Simulation summary

| compound | case | method | mean Zn-Cl bond length [Å] | mean Zn-N bond length [Å] | shortest intermolecular Cl-H contact [Å] | shortest intermolecular H-H contact [Å] | shortest intermolecular Cl-N contact [Å] | shortest intermolecular Zn-N contact [Å] |
|---|---|---|---|---|---|---|---|---|
| solid-state Zn(C$_5$H$_{14}$N$_2$)Cl$_2$ whose C$_5$H$_{14}$N$_2$ unit is written CN(C)CCCN in SMILES | P21/c phase, molecular solid, 8 formula units in each primitive cell | rev-vdW-DF2 | 2.255 | 2.062 | 2.28 | 2.07 | 3.28 | 3.78 |